Simulation summary

Calculations on the titanium–lithium complex (Ti_Hf–Li_i) in baddeleyite-type HfO2 (charge -1, spin 1, about C1 symmetry, nucleus: O with 2 Hf at 2.00 to 2.02 Å and 1 Ti at 2.09 Å, 2.09 Å from the atom with the most spin) with HSE06 yield an isotropic ¹⁷O hyperfine constant A_iso of 1.53 MHz, a ¹⁷O anisotropic HFCC A_aniso (A∥ = A_iso + 2A_aniso) of -0.75 MHz, a ¹⁷O quadrupolar coupling constant CQ of -0.72 MHz, a quadrupolar asymmetry parameter ηQ of 0.27, a ∫(ρ↑ − ρ↓) dV over the atom's Voronoi cell of 0.022 electrons and an integrated p spin density inside the atomic PAW sphere of -0.003 electrons.

Calculations on Ga on Mg's site next to N on O's site in MgO [Fm-3m] (charge +1, spin 1/2, about C2v symmetry, nucleus: O with 1 Ga at 2.06 Å and 5 Mg at 2.11 to 2.18 Å, 2.88 Å from the atom with the most spin, mean of 4 alike) with HSE06 yield an isotropic ¹⁷O hyperfine constant A_iso of -0.33 MHz, a ¹⁷O anisotropic HFCC A_aniso (A∥ = A_iso + 2A_aniso) of -2.11 MHz, a ¹⁷O quadrupolar coupling constant CQ of -2.26 MHz, a quadrupolar asymmetry parameter ηQ of 0.05, a ∫(ρ↑ − ρ↓) dV over the atom's Voronoi cell of 0.009 electrons and an integrated p spin density inside the atomic PAW sphere of 0.009 electrons.

With DD-PBE0 on HSE06 geometries, we obtain for Pt on Al's site in α-Al2O3 [R-3c] (charge +2, spin 1/2, about C1 symmetry, nucleus: O with 3 Al at 1.91 to 2.10 Å and 1 Pt at 1.96 Å, 1.96 Å from the atom with the most spin) an isotropic ¹⁷O hyperfine constant A_iso of -2.90 MHz, a ¹⁷O anisotropic HFCC A_aniso (A∥ = A_iso + 2A_aniso) of -5.28 MHz, a ¹⁷O quadrupolar coupling constant CQ of -6.57 MHz and a ∫(ρ↑ − ρ↓) dV over the atom's Voronoi cell of 0.023 electrons.

Calculations on Y on Zr's site next to interstitial H in monoclinic ZrO2 [P21/c] (charge -1, spin 1/2, about C1 symmetry, nucleus: O with 4 Zr at 2.15 to 2.29 Å, 2.15 Å from the atom with the most spin) with DD-PBE0 on HSE06 geometries (remark: this charge is never the stable one) yield an isotropic ¹⁷O hyperfine constant A_iso of 0.87 MHz, a ¹⁷O anisotropic HFCC A_aniso (A∥ = A_iso + 2A_aniso) of -6.44 MHz, a ¹⁷O quadrupolar coupling constant CQ of -0.34 MHz and a ∫(ρ↑ − ρ↓) dV over the atom's Voronoi cell of 0.075 electrons.

Calculations on Sc on Hf's site next to a vacancy of O in HfZrO4 [Pc] (polar orthorhombic phase, Hf and Zr in alternate (001) planes, charge +2, spin 1/2, on the O site with 2 Hf and 1 Zr at a mean 2.11 Å, about C1 symmetry, nucleus: O with 1 Hf at 2.09 Å and 2 Zr at 2.10 to 2.16 Å, 2.6 Å from the atom with the most spin) with DD-PBE0 on HSE06 geometries yield an isotropic ¹⁷O hyperfine constant A_iso of -6.60 MHz, a ¹⁷O anisotropic HFCC A_aniso (A∥ = A_iso + 2A_aniso) of -6.71 MHz, a ¹⁷O quadrupolar coupling constant CQ of 1.06 MHz and a ∫(ρ↑ − ρ↓) dV over the atom's Voronoi cell of 0.037 electrons.

With r²SCAN on HSE06 geometries, we obtain for the chlorine–zinc complex (Cl_O–Zn_Ga) in beta-Ga2O3 [No. 12] (charge +1, spin 1/2, on the Ga site with 4 O at a mean 1.84 Å and the O site with 3 Ga at a mean 1.91 Å, about C1 symmetry, nucleus: O with 3 Ga at 1.88 to 2.08 Å, 2.34 Å from the atom with the most spin) (remark: in a test radical the isotropic part was over 25% off the all-electron value) an isotropic ¹⁷O hyperfine constant A_iso of -67.3 MHz and a ¹⁷O anisotropic HFCC A_aniso (A∥ = A_iso + 2A_aniso) of -52.6 MHz.

Calculations on the hafnium–copper complex (Hf_Si–Cu_i) in α-quartz SiO2 [No. 154] (charge 0, spin 1/2, about C1 symmetry, nucleus: O with 1 Si at 1.59 Å and 1 Hf at 1.98 Å, 2.64 Å from the atom with the most spin) with DD-PBE0 on HSE06 geometries (remark: this charge is never the stable one) yield an isotropic ¹⁷O hyperfine constant A_iso of -41.9 MHz, a ¹⁷O anisotropic HFCC A_aniso (A∥ = A_iso + 2A_aniso) of -13.3 MHz, a ¹⁷O quadrupolar coupling constant CQ of -2.91 MHz and a ∫(ρ↑ − ρ↓) dV over the atom's Voronoi cell of 0.097 electrons.

With HSE06, we obtain for the aluminum–nitrogen complex (Al_Ge–N_O) in α-quartz GeO2 [No. 152] (charge 0, spin 1, about C1 symmetry, nucleus: O with 2 Ge at 1.75 Å, 3.18 Å from the atom with the most spin) an isotropic ¹⁷O hyperfine constant A_iso of -2.61 MHz, a ¹⁷O anisotropic HFCC A_aniso (A∥ = A_iso + 2A_aniso) of -0.95 MHz, a ¹⁷O quadrupolar coupling constant CQ of -7.36 MHz, a quadrupolar asymmetry parameter ηQ of 0.67, a ∫(ρ↑ − ρ↓) dV over the atom's Voronoi cell of 0.009 electrons and a s-projected spin magnetization within the atom's PAW sphere of 0.001 electrons.

With PBEsol on HSE06 geometries, we obtain for a carbon substitutional on oxygen in rutile SnO2 [No. 136] (charge +3, spin 1/2, about C1 symmetry, nucleus: O with 1 C at 1.37 Å and 2 Sn at 2.12 to 2.17 Å, 1.37 Å from the atom with the most spin) (remark: this charge is never the stable one; a lower, rearranged state exists) an isotropic ¹⁷O hyperfine constant A_iso of -8.34 MHz, a ¹⁷O anisotropic HFCC A_aniso (A∥ = A_iso + 2A_aniso) of -26.6 MHz, a ¹⁷O quadrupolar coupling constant CQ of -6.45 MHz and a ∫(ρ↑ − ρ↓) dV over the atom's Voronoi cell of 0.154 electrons.

Calculations on Zn on La's site in hexagonal La2O3 [P-3m1] (charge +2, spin 3/2, about C3v symmetry, nucleus: O with 1 Zn at 2.00 Å and 3 La at 2.43 to 2.61 Å, 3.13 Å from the atom with the most spin, mean of 3 alike) with PBEsol on HSE06 geometries (remark: a lower, rearranged state exists; the ground state is unsure) yield an isotropic ¹⁷O hyperfine constant A_iso of -1.78 MHz, a ¹⁷O anisotropic HFCC A_aniso (A∥ = A_iso + 2A_aniso) of -3.29 MHz, a ¹⁷O quadrupolar coupling constant CQ of -2.15 MHz and a ∫(ρ↑ − ρ↓) dV over the atom's Voronoi cell of 0.130 electrons.

With PBEsol on HSE06 geometries, we obtain for the germanium–hydrogen complex (Ge_Y–H_i) in cubic Y2O3 (charge +1, spin 1/2, on the Y site with 6 O at a mean 2.28 Å, about C1 symmetry, nucleus: O with 1 Ge at 1.82 Å and 3 Y at 2.32 to 2.47 Å, 1.82 Å from the atom with the most spin) (remark: this charge is never the stable one) an isotropic ¹⁷O hyperfine constant A_iso of -39.0 MHz, a ¹⁷O anisotropic HFCC A_aniso (A∥ = A_iso + 2A_aniso) of -13.5 MHz, a ¹⁷O quadrupolar coupling constant CQ of -4.48 MHz and a ∫(ρ↑ − ρ↓) dV over the atom's Voronoi cell of 0.085 electrons.